First-principles data

Task: estimate the HSE06 result for a Pb atom occupying a Ga lattice site (PbGa) in ordered LaGa0.5Al2.5 (Amm2, no. 38) (1 in 4).
Answer: density of states within about 0.4 eV of the Fermi energy 0.258 states/eV per atom

Task: estimate the GGA-PBEsol result for a Rh atom occupying an Al lattice site (RhAl) in Pt3Al (P4/mbm, no. 127) (1 in 8).
Answer: density of states within about 0.4 eV of the Fermi energy 0.795 states/eV per atom

Task: estimate the r²SCAN result for a Bi atom occupying an As lattice site (BiAs) in La4Ge2As (I-42d, no. 122) (1 in 4).
Answer: density of states within about 0.4 eV of the Fermi energy 0.711 states/eV per atom

Q: What does r2SCAN-L give for a neutral native S interstitial (S_i) in Ca3Sc3ZnS8 (R-3m, no. 166) (60-atom cell)?
A: The density of states within about 0.4 eV of the Fermi energy is 0.264 states/eV per atom.

Q: What does MS-PBEl give for a Ge atom occupying an As lattice site (GeAs) in Ag3AsSe4 (P-43m, no. 215) (1 in 4)?
A: The density of states within about 0.4 eV of the Fermi energy is 0.436 states/eV per atom.

Task: estimate the GGA-PBEsol result for neutral antisite Hf on the Fe sublattice (HfFe) in Hf2MoFe3 (R-3m, no. 166) (24-atom cell) (remark: not the ground state).
Answer: density of states within about 0.4 eV of the Fermi energy 1.036 states/eV per atom, DOS spin polarization near E_F -9.38 %, total magnetic moment per cell 5.09 μB and maximum site-projected spin moment 0.669 μB

Task: estimate the GGA-PBEsol result for RhCoAl2 (P4/mmm, no. 123).
Answer: density of states within about 0.4 eV of the Fermi energy 0.394 states/eV per atom, DOS spin polarization near E_F 4.68 % and maximum site-projected spin moment 0.182 μB

Task: estimate the r2SCAN+rVV10 result for a Sn atom occupying a Ta lattice site (SnTa) (4-fold site) in Ta5B2P (Fmmm, no. 69) (1 in 20).
Answer: density of states within about 0.4 eV of the Fermi energy 0.302 states/eV per atom

Q: What does GGA-PBEsol give for a neutral Ca vacancy defect (VCa) in Ca2Au8Sn (P-1, no. 2) (33-atom cell)?
A: The density of states within about 0.4 eV of the Fermi energy is 0.338 states/eV per atom.

Q: What does optPBE-vdW give for a Sb atom occupying a Sn lattice site (SbSn) (site 3 of 4) in ordered Sn0.25Ge0.6875Si0.0625 (P3m1, no. 156) (1 in 12)?
A: The density of states within about 0.4 eV of the Fermi energy is 0.192 states/eV per atom.

Task: estimate the v2-sregTM result for La substituting for Ta in Ta2GaC MAX phase (P63/mmc) (1 in 16).
Answer: density of states within about 0.4 eV of the Fermi energy 0.370 states/eV per atom

Q: What does r²SCAN give for a Cu atom occupying an Al lattice site (CuAl) (11-fold site) in delta-Pd2Al3 (16.7% Cu)?
A: The density of states within about 0.4 eV of the Fermi energy is 0.334 states/eV per atom.

Task: estimate the HSE06 result for a Li atom occupying an Ag lattice site (LiAg) (next to 11 Ag and 1 As) in Ag8As (I4/mmm, no. 139) (1 in 24).
Answer: density of states within about 0.4 eV of the Fermi energy 0.251 states/eV per atom

Task: estimate the optPBE-vdW result for RhCu2In (P4/mmm, no. 123).
Answer: density of states within about 0.4 eV of the Fermi energy 0.281 states/eV per atom

Task: estimate the LDA result for CaNb3O6 (Immm).
Answer: density of states within about 0.4 eV of the Fermi energy 0.412 states/eV per atom

Task: estimate the vdW-DF3-opt1 result for Ni3Sn2Sb2 (P1, no. 1).
Answer: density of states within about 0.4 eV of the Fermi energy 0.441 states/eV per atom

Task: estimate the revTPSS result for hcp Al.
Answer: density of states within about 0.4 eV of the Fermi energy 0.398 states/eV per atom

Task: estimate the r²SCAN result for neutral antisite Nb on the Ti sublattice (NbTi) (site 2 of 2) in Ti4NbMo3C4 (R3m, no. 160) (24-atom cell).
Answer: density of states within about 0.4 eV of the Fermi energy 0.711 states/eV per atom

Q: What does optPBE-vdW give for Pt7In (Fm-3m, no. 225)?
A: The density of states within about 0.4 eV of the Fermi energy is 1.091 states/eV per atom.

Q: What does r²SCAN give for TaPt (Pmma)?
A: The density of states within about 0.4 eV of the Fermi energy is 0.508 states/eV per atom.

Task: estimate the OFR2 result for TiWO4 (Pnc2, no. 30).
Answer: density of states within about 0.4 eV of the Fermi energy 0.660 states/eV per atom

Task: estimate the GGA-PBEsol result for ordered Zr0.5Ti0.5TaSi4 (Amm2, no. 38) (remark: doubtful: it relaxed to a cell whose proportions differ from the given one's by over 8%).
Answer: density of states within about 0.4 eV of the Fermi energy 0.419 states/eV per atom

Q: What does r2SCAN-L give for WRh3 (P6_3/mmc, no. 194) (remark: doubtful: the average over energy may be far from the value at the Fermi level itself, and can even change the other way)?
A: The density of states within about 0.4 eV of the Fermi energy is 0.725 states/eV per atom.

Task: estimate the r2SCAN+SOC result for neutral antisite Si on the Rh sublattice (SiRh) in TiRh2Si (I4/mmm, no. 139) (32-atom cell).
Answer: density of states within about 0.4 eV of the Fermi energy 0.486 states/eV per atom